{"compound": "the reaction Ru(Me-amd)2(CO)2* + O* → Ru(Me-amd)(CO)2* + CH3NC(CH3)(O)NCH3* on Ru(10-15)", "system": "Me-amd: N,N'-dimethylacetamidinate", "method": "harmonic transition-state theory on optB88-vdW//rev-vdW-DF2", "remark": "the same calculation in rev-vdW-DF2 missed its lab check on barriers; a much lower path may exist; only an estimate, as no saddle converged; further bonds break past the saddle", "log10 of the forward reaction rate per site in s⁻¹ at unit coverages and 200 °C": -12.2, "log10 of the forward reaction rate per site in s⁻¹ at unit coverages and 300 °C": -7.5, "log10 of the forward reaction rate per site in s⁻¹ at unit coverages and 400 °C": -4.3, "log10 of the reverse rate constant in s⁻¹ at 300 °C, per site at unit coverages": -9.2}